First-principles data

According to PBE0-D3(BJ)/SMD//B3LYP-D4, the aqueous cleavage of the Si-Ge bond of Si(OH)-Ge at a corner of a ten-atom cage cut from silicon and capped with H, as on a (111) face, with Si elsewhere (a cluster model of SiGe) by water (microsolvated by 3 additional waters, in pure water, direct adduct-free channel) (remark: this method missed its lab check; in ωB97M-V/SMD it lies below a neighboring minimum, so is no barrier from that side) has a Gibbs energy of the first transition state relative to the separated reactants (Si-O forms, Si-Ge breaks and H transfer, 25 °C) of 60.6 kJ/mol.
According to ωB97M-V/SMD//B3LYP-D4, the aqueous TaO(OH)2-OTaO(OH)2 + F⁻ reaction (Ta–O cleavage, Ta2O5 cluster model) (1 supplementary explicit water, [etchant] 1 mol/L, the new group coordinating to the metal as the first step) (remark: this method missed its lab check; in ωB97M-V/SMD it lies below a neighboring minimum, so is no barrier from that side; includes the metal's uptake of water; the metal may hold too few waters; with so few waters the separated reactants lie too high, so the etchant seems too reactive; forms with a further bridge, which can be much lower, were left out) has a Gibbs energy of the first transition state relative to the separated reactants (Ta-F forms, 25 °C) of -43.1 kJ/mol.
At the ωB97M-V/C-PCM//B3LYP-D4 level, aqueous-phase scission of the silicon–germanium bond in SiF3-Ge(SiH3)3 (a molecular model for SiGe) by the OH⁻ ion (3 additional explicit H₂O, etchant at 1 mol L⁻¹, associative reaction path) (remark: this method missed its lab check; no saddle was found, so a constrained structure stands in for it) shows a Gibbs energy of the first transition state relative to the separated reactants (Si-O forms and H transfer, 25 °C) of 38.6 kJ/mol.
At the LC-ωPBE-D3(BJ)/SMD//B3LYP-D4 level, hydrolysis of Si-O in Si(OH)F2-OH by water with H3PO4 assisting, in aqueous solution (3 additional explicit H₂O, etchant at 1 mol L⁻¹, associative reaction path) (remark: this method missed its lab check) shows a Gibbs energy of the first transition state relative to the separated reactants (Si-O forms, 25 °C) of 40.9 kJ/mol, a Gibbs energy of the first intermediate relative to the separated reactants (adduct, 25 °C) of 34.3 kJ/mol, a Gibbs energy of the second transition state relative to the separated reactants (H transfer, 25 °C) of 33.6 kJ/mol, a Gibbs energy of the third intermediate relative to the separated reactants (adduct, 25 °C) of 26.8 kJ/mol, a Gibbs energy of the fourth transition state relative to the separated reactants (Si-O breaks, 25 °C) of 32.5 kJ/mol and a Gibbs energy of the product complex relative to the separated reactants (25 °C) of 9.7 kJ/mol.
According to r²SCAN-D4/SMD//B3LYP-D4, the aqueous cleavage of the Si-H bond of Si(SiH3)(OH)2-H (a cluster model of silicon) by OH⁻ with N(CH3)4⁺ (3 further explicit waters, etchant at 1 mol/L, its parts already together, associative path) (remark: this method missed its lab check; no saddle was found, so a constrained structure stands in for it) has a Gibbs energy of the first transition state relative to the separated reactants (Si-O forms, 25 °C) of 18.3 kJ/mol.
According to ωB97M-V/SMD//B3LYP-D4, the aqueous cleavage of the Si-C bond of SiF3-CH=CH2 (a cluster model of a low-k film, as made or after a plasma) by acid hydrolysis with H3O⁺ (3 additional explicit H₂O, etchant at 1 mol L⁻¹, associative reaction path) (remark: this method missed its lab check; no saddle was found, so a constrained structure stands in for it; in ωB97M-V/SMD it lies below a neighboring minimum, so is no barrier from that side; probably too high, as the hydronium must stay beside the bond) has a Gibbs energy of the first transition state relative to the separated reactants (Si-O forms, 25 °C) of 53.1 kJ/mol.
At the LC-ωPBE-D3(BJ)/SMD//B3LYP-D4 level, the aqueous cleavage of the Si-Si bond of SiF3-SiH2CH3 (a cluster model of carbon-doped silicon) by OH⁻ (3 further explicit waters, etchant at 1 mol/L, associative path) (remark: this method missed its lab check) shows a Gibbs energy of the first transition state relative to the separated reactants (Si-O forms and 2 H transfers, 25 °C) of 41.1 kJ/mol, a Gibbs energy of the first intermediate relative to the separated reactants (adduct, 25 °C) of -59.7 kJ/mol, a Gibbs energy of the second transition state relative to the separated reactants (Si-Si breaks, 25 °C) of 55.8 kJ/mol, a Gibbs energy of the second intermediate relative to the separated reactants (with the bond broken and a new group on the center, 25 °C) of 41.0 kJ/mol, a Gibbs energy of the third transition state relative to the separated reactants (2 H transfers, 25 °C) of 44.5 kJ/mol and a Gibbs energy of the product complex relative to the separated reactants (25 °C) of -163.5 kJ/mol.
According to ωB97M-V/C-PCM//B3LYP-D4, the aqueous cleavage of the Si-Ge bond of SiH2(GeH3)-GeH3 (a cluster model of SiGe) by F⁻ (no further explicit waters, etchant at 1 mol/L, associative path) (remark: this method missed its lab check; no saddle was found, so a constrained structure stands in for it; with so few waters the separated reactants lie too high, so the etchant seems too reactive) has a Gibbs energy of the first transition state relative to the separated reactants (Si-F forms, 25 °C) of 21.7 kJ/mol and a Gibbs energy of the second transition state relative to the separated reactants (Si-Ge breaks, 25 °C) of -10.2 kJ/mol.
At the LC-ωPBE-D3(BJ)/SMD//B3LYP-D4 level, the aqueous cleavage of the Si-N bond of Si(NH2)F2-N(SiH3)2 (a cluster model of silicon nitride) by water (helped by H3PO4) (3 further explicit waters, etchant at 1 mol/L, associative path) (remark: this method missed its lab check) shows a Gibbs energy of the first transition state relative to the separated reactants (Si-O forms, 25 °C) of 32.6 kJ/mol.
According to PBE0-D3(BJ)/SMD//B3LYP-D4, the aqueous cleavage of the Si-O bond of Si(OSiH3)F2-OSiH3 (a cluster model of SiO2) by F⁻ (2 further explicit waters, etchant at 1 mol/L, associative path) (remark: this method missed its lab check; no saddle was found, so a constrained structure stands in for it; in ωB97M-V/SMD it lies below a neighboring minimum, so is no barrier from that side) has a Gibbs energy of the first transition state relative to the separated reactants (Si-F forms, 25 °C) of 34.9 kJ/mol.
According to ωB97M-V/SMD//B3LYP-D4, the aqueous oxidation of the Si-Si bond of SiH-Si under the dimer of a nine-atom cage cut from Si(100) and capped with H (a cluster model of silicon) by peracetic acid (microsolvated by 3 additional H2O, c(etchant) = 1 mol/L, oxidation in multiple steps) (remark: this method missed its lab check; no saddle was found, so a constrained structure stands in for it) has a Gibbs energy of the first transition state relative to the separated reactants (Si-O forms, 25 °C) of 88.0 kJ/mol.
According to DLPNO-CCSD(T)/CBS//B3LYP-D4 plus ωB97M-V/SMD solvation, the hydrolysis of the Si–O bond of Si(CH3)(OH)2-OH (a low-k organosilicate cluster model) in aqueous solution (neat H₂O, associative path, 3 added explicit H₂O) (remark: this method missed its lab check; in ωB97M-V/SMD it lies below a neighboring minimum, so is no barrier from that side) has a Gibbs energy of the first transition state relative to the separated reactants (Si-O forms and 2 H transfers, 25 °C) of 121.8 kJ/mol and a Gibbs energy of the second transition state relative to the separated reactants (Si-O breaks and 2 H transfers, 25 °C) of 122.1 kJ/mol.
At the DLPNO-CCSD(T)/CBS//B3LYP-D4 plus ωB97M-V/SMD solvation level, the aqueous-phase reaction of HF2⁻ with Si(SiH3)(OH)2-SiH3 (Si cluster model) that breaks the Si-Si bond (1 extra explicit H2O, etchant concentration 1 mol/L, stepwise via adduct) (remark: this method missed its lab check; the vibrations don't confirm a saddle; with so few waters the separated reactants lie too high, so the etchant seems too reactive) shows a Gibbs energy of the first transition state relative to the separated reactants (Si-F forms, 25 °C) of 47.5 kJ/mol.
According to ωB97M-V/C-PCM//B3LYP-D4, the aqueous oxidation of the Si-H bond of Si(SiH3)(PH2)(OH)-H (a cluster model of silicon with phosphorus) by peracetic acid (microsolvated by 3 additional H2O, c(etchant) = 1 mol/L, oxidation in multiple steps) (remark: this method missed its lab check; in ωB97M-V/SMD it lies below a neighboring minimum, so is no barrier from that side) has a Gibbs energy of the first transition state relative to the separated reactants (Si-O forms and H transfer, 25 °C) of 75.5 kJ/mol.
At the ωB97M-V/SMD//B3LYP-D4 level, Si–Si bond cleavage in the silicon cluster model SiF3-SiH3 by OH⁻ in the presence of N(CH3)4⁺ in aqueous solution (3 extra explicit H2O, [preassociated etchant] = 1 M, associative mechanism) (remark: this method missed its lab check; no saddle was found, so a constrained structure stands in for it) shows a Gibbs energy of the first transition state relative to the separated reactants (Si-O forms and H transfer, 25 °C) of 33.0 kJ/mol.
At the DLPNO-CCSD(T)/CBS//B3LYP-D4 plus ωB97M-V/SMD solvation level, Si–Si bond rupture in aqueous medium with F⁻ as the etching species (silicon represented by the cluster SiF3–SiH(SiH3)2) (3 additional explicit H₂O, etchant at 1 mol L⁻¹, associative reaction path) (remark: this method missed its lab check; no saddle was found, so a constrained structure stands in for it) shows a Gibbs energy of the first transition state relative to the separated reactants (Si-F forms, 25 °C) of 33.1 kJ/mol.